LDA on r2SCAN+rVV10 geometries gives a wurtzite Al0.86B0.14N(0001) capacitor with short-circuited Ta(111) electrodes (8 cation planes thick, ordered alloy with zigzag chains of the rarer cation, bcc Ta strained to fit the film, single domain) (remark: the same calculation in HSE06 missed its lab check; an electrode reconstructed; an interface reacted) an electron barrier (interface that the polarization points away from) of 2.01 eV, an electron barrier (interface that the polarization points toward) of 1.65 eV, a hole barrier (interface that the polarization points away from) of 2.49 eV and a hole barrier (interface that the polarization points toward) of 2.86 eV. HSE06 on r2SCAN+rVV10 geometries gives layered hexagonal (held flat) Al0.67Sc0.33N with Zn on 2.08% of the cation sites and O on 2.08% of the anion sites (stress-free, one quasi-random Al31Sc16ZnN47O cell) (remark: not checked against measurements) a highest filled level relative to the wurtzite phase's (aligned at the anions) of 1.12 eV and a lowest empty level relative to the wurtzite phase's (aligned at the anions) of -0.54 eV. HSE06 on r2SCAN+rVV10 geometries predicts that ZrO2 with the monoclinic P21/c structure, La acceptors on 6.25% of the cation sublattice, O-site vacancies (1.56%) providing charge compensation (clamped to the polar phase's (111) plane at 0% biaxial strain, in its own lowest orientation, one quasi-random Zr30La2O63 cell) (remark: not checked against measurements; the monoclinic phase is strongly distorted) has an energy relative to the polar Pca21 film of 66.1 meV per formula unit. r2SCAN meta-GGA gives Be diffusing by the vacancy mechanism in NbC in No. 225 (on C's site, paired with a vacancy of C) (remark: not checked against measurements; sensitive to the numerical settings; activation energies built on it missed their lab check) a migration barrier (in all three dimensions) of 2.37 eV and a top of the highest hop in which the guest moves (above the lowest guest-vacancy pair) of 2.23 eV. HSE06 hybrid DFT gives the Si-Ge pair (Si_Al–Ge_Al) in alpha-Al2O3 in No. 167 (charge -1, spin 1/2, about C3 symmetry, nucleus: Al with 6 O at 1.84 to 2.01 Å, 4.47 Å from the atom with the most spin, mean of 3 alike) (remark: this charge is never the stable one; the isotropic part lacks core polarization) a principal ²⁷Al hyperfine value (smallest in size) of 4.63 MHz, a principal ²⁷Al hyperfine value (middle in size) of 4.87 MHz and a principal ²⁷Al hyperfine value (largest in size) of 6.46 MHz. one-shot HSE06 on r2SCAN+rVV10 orbitals and geometries predicts that a freestanding (111)-oriented brookite (Pbca) TiO2 film 4 cation layers thick (indexed on a 9.2 × 5.4 × 5.1 Å cell, with 4 HF taken up on each face per 74 Å² cell) (remark: not checked against measurements; sensitive to the arrangement of H; the k-mesh can miss a band edge) has an ionisation energy (mean of both faces) of 8.91 eV. PBEsol on HSE06 geometries predicts that the Ge-Ca pair (Ge_Al–Ca_Al) in wurtzite AlN (charge -1, spin 1/2, about C1 symmetry, nucleus: Al with 4 N at 1.83 to 1.90 Å, 3.27 Å from the atom with the most spin) (remark: this charge is never the stable one; the isotropic part lacks core polarization) has an isotropic ²⁷Al hyperfine coupling a of 28.1 MHz and an axial ²⁷Al hyperfine coupling b (A∥ = a + 2b) of 2.07 MHz. rev-vdW-DF2 gives an ordered monolayer of the thiol C4H10S (R-SH → RS* + H*, R = butyl, H* on a surface anion) on bare rutile GeO2(110) (remark: this kind of calculation missed its lab check; sensitive to the slab's thickness; at one density or more, not every molecule is bonded to the surface; at one density or more, protons moved, so the layer isn't quite the equation's product) a packing density with the lowest energy per molecule (out of 2.8, 3.74 and 4.2) of 2.80 molecules/nm². r2SCAN with HSE06 band edges gives a Zr-for-Ga substitution in Ga7AlAs8 in No. 216 (an ordered alloy, on the 24g site with 4 As neighbours at a mean 2.46 Å) (remark: spin-orbit coupling matters here, and is left out; less sure for a partly filled d or f shell; this method missed its lab check) a transition level above valence band (+1/0) of 1.09 eV and a transition level below conduction band (+1/0) of 0.39 eV. r2SCAN meta-GGA gives Al3Sc in No. 221 (L12 structure, in uniaxial strain normal to (110), lateral lattice held) a distance between the Al-Sc neighbours that the load stretches most (at 0% tensile strain) of 2.887 Å, a distance between the Al-Sc neighbours that the load stretches most (at 1.2% tensile strain) of 2.922 Å, a distance between the Al-Sc neighbours that the load stretches most (at 3% tensile strain) of 2.974 Å, a distance between the Al-Sc neighbours that the load stretches most (at 6% tensile strain) of 3.060 Å, a distance between the Al-Sc neighbours that the load stretches most (at 9% tensile strain) of 3.147 Å and a distance between the Al-Sc neighbours that the load stretches most (at 12% tensile strain) of 3.233 Å. r2SCAN meta-GGA gives the 14 Zn atoms in non-crystalline In–Ga–Zn oxide with [In]:[Ga]:[Zn] = 3:1:1 (defect-free, quenched sample 6) (remark: not checked against measurements; a learned potential made the glass) a standard deviation over atoms of the initial-state Zn 1s shift of 0.32 eV, a lowest initial-state Zn 1s binding-energy shift (relative to their mean) of -0.50 eV and a highest initial-state Zn 1s binding-energy shift (relative to their mean) of 0.96 eV. HSE06 hybrid DFT predicts that a Ge atom (bonded to 3 Ge at 2.51 to 2.61 Å; 0.0 Å from the defect's centre; 0.2 Å into the Ge from the interface) at a Ge dangling bond (backed by three Ge) (charge -1; 0.2 Å into the Ge from the interface) in a stack of HfO2/Ge(001) (remark: one small model of the interface) has an intrinsic-atomic-orbital (IAO) charge of Ge (ground state) of -0.16 e. HSE06 hybrid DFT predicts that N on O's site next to interstitial Ga in β-Ga2O3 in C2/m (charge +1, spin 1/2, on the O site with 3 Ga at a mean 1.87 Å, about Cs symmetry, nucleus: O with 3 Ga at 1.83 to 1.85 Å, 1.85 Å from the atom with the most spin) (remark: this charge is never the stable one) has a net p spin on the atom (in its PAW sphere) of 0.041 electrons. ωB97M-V/SMD//B3LYP-D4 gives the aqueous cleavage of the Si-N bond of Si(NH2)2F-NHSiH3 (a cluster model of silicon nitride) by OH⁻ (6 further explicit waters, etchant at 1 mol/L, associative path) (remark: this method missed its lab check) a Gibbs energy of the reactant complex relative to the separated reactants (25 °C) of 27.0 kJ/mol, a Gibbs energy of the first transition state relative to the separated reactants (Si-O forms and H transfer, 25 °C) of 44.9 kJ/mol, a Gibbs energy of the first intermediate relative to the separated reactants (adduct, 25 °C) of -17.5 kJ/mol, a Gibbs energy of the second transition state relative to the separated reactants (H transfer, 25 °C) of 18.4 kJ/mol, a Gibbs energy of the second intermediate relative to the separated reactants (adduct, 25 °C) of 13.4 kJ/mol and a Gibbs energy of the product complex relative to the separated reactants (25 °C) of -51.6 kJ/mol. harmonic transition-state theory on RPBE//rev-vdW-DF2 gives the reaction Al(CH3CH(CH2)CH3)2* → Al(CH3CH(CH2)CH3)* + CH3CH(CH2)CH3* on Al/Ru-terminated RuAl(110) a log10 of the forward rate constant in s⁻¹ (200 °C) of 10.7, a log10 of the forward rate constant in s⁻¹ (300 °C) of 11.0, a log10 of the forward rate constant in s⁻¹ (400 °C) of 11.2 and a log10 of the backward rate constant in s⁻¹ (300 °C, per site at unit coverages) of 7.1. r2SCAN + T-matrix gives Si on In's site in bixbyite In2O3 in Ia-3 (S6-symmetric In site, charge +1) (remark: not checked against measurements; the defect's scattering is probably a little low; a charged defect's resonance can depend on the cell's size) a lowest resonant phonon-scattering frequency (sharp or broad, from the scattering phase shifts) of 4.0 THz. DD-RSH-CAM predicts that a Nb-for-Cd substitution in zincblende CdTe in No. 216 has a distance from the Nb atom to its nearest neighbour, Te (charge +2) of 2.68 Å, a displacement of the Nb atom from the lattice site (charge +2) of 0.06 Å, a distance from the Nb atom to its nearest neighbour, Te (charge +1) of 2.73 Å, a displacement of the Nb atom from the lattice site (charge +1) of 0.07 Å, a distance from the Nb atom to its nearest neighbour, Te (charge 0) of 2.79 Å and a displacement of the Nb atom from the lattice site (charge 0) of 0.16 Å. ωB97M-V/SMD//B3LYP-D4 predicts that Si-Si bond cleavage in Si(SiH3)2(OH)-SiH3 (a cluster model of silicon) by OH⁻ in aqueous solution (4 further explicit waters, etchant at 1 mol/L, associative path) (remark: this method missed its lab check) has a Gibbs energy of the reactant complex relative to the separated reactants (25 °C) of -15.0 kJ/mol, a Gibbs energy of the first transition state relative to the separated reactants (Si-O forms and H transfer, 25 °C) of 23.9 kJ/mol, a Gibbs energy of the first intermediate relative to the separated reactants (adduct, 25 °C) of 8.3 kJ/mol, a Gibbs energy of the second transition state relative to the separated reactants (Si-Si breaks, 25 °C) of 23.2 kJ/mol, a Gibbs energy of the second intermediate relative to the separated reactants (with the bond broken and a new group on the center, 25 °C) of 0.7 kJ/mol and a Gibbs energy of the third transition state relative to the separated reactants (H transfer, 25 °C) of 4.7 kJ/mol. LAK on r2SCAN geometries gives an O atom (bonded to 1 In and 2 Ga; 3.34 Å from the defect) at an O vacancy (charge +2; the missing O was bonded to 1 In and 3 Ga; nearest metals In at 2.0 Å, Ga at 2.3 Å, Ga at 2.3 Å, Ga at 2.6 Å and Ga at 3.4 Å) in non-crystalline In–Ga–Zn oxide with [In]:[Ga]:[Zn] = 1:2:1 (remark: such values missed their lab check; a learned potential made the glass; includes a lasting rearrangement of the glass) a quadrupole coupling C_Q of ¹⁷O of 6.24 MHz. PBEsol on HSE06 geometries predicts that Mn on Ga's site next to interstitial Be in wurtzite GaN in P63mc (charge +2, spin 2, about Cs symmetry, nucleus: Ga with 4 N at 1.94 to 1.98 Å, 3.15 Å from the atom with the most spin, mean of 2 alike) (remark: the isotropic part lacks core polarization) has an isotropic ⁶⁹Ga hyperfine coupling a of 10.8 MHz and an axial ⁶⁹Ga hyperfine coupling b (A∥ = a + 2b) of 0.64 MHz. r2SCAN ΔSCF on r2SCAN+rVV10 geometries gives a C atom (in C2H6In; bonded to 3 H and In; one of 2 alike) of the adsorbed product of the step O-H* + InMe3 → O-InMe2* + CH4 on GaAs(110) with coadsorbed OH and H, one on each first-layer Ga and As atom, respectively (coverage 0.74 per nm²) (remark: not checked against measurements; the surface is metastable, as it has a lower form; the product may have lower forms) a core-level C 1s binding-energy shift (relative to C bonded to 3 H and In in gaseous InMe3) of -1.13 eV, an initial-state part of the C 1s shift (relative to C bonded to 3 H and In in gaseous InMe3) of 0.13 eV and a final-state (screening) part of the C 1s shift (relative to C bonded to 3 H and In in gaseous InMe3) of -1.26 eV. CCSD(T)//ωB97X-D3(BJ) gives the SnCl4⁺ + H2O + 2e⁻ channel in electron ionization of gas-phase SnCl4(OH2) (remark: not checked against measurements) a thermochemical threshold energy at 0 K of 11.60 eV. ωB97M-V//ωB97X-D3(BJ) predicts that the gas-phase dissociative ionization e⁻ + La(NMe2)2(OH) → La(NMe2)(OH) + NMe2⁺ (rearranged) + 2 e⁻ (remark: not checked against measurements) has a thermochemical threshold energy at 0 K of 9.16 eV. HSE06 ΔSCF on r2SCAN+rVV10 geometries gives a Ga atom (bonded to 3 C, and to N of the surface) of intact adsorbed GaMe3 on (NH2 + H)/Si(100)-(2×1) (one pair per dimer, all NH2 on one side of the row) (coverage 0.85 per nm²) (remark: not checked against measurements) a core-level Ga 2p3/2 binding-energy shift (relative to Ga bonded to 3 C in gaseous GaMe3) of -2.93 eV.